Computed values

| compound | symmetry | method | non-SOC r2SCAN band gap [eV] |
|---|---|---|---|
| CdZn2(PO4)2 | P-1 | r2SCAN | 3.46 |
| TlPHS₃ | C2/m, No. 12 | r2SCAN | 2.45 |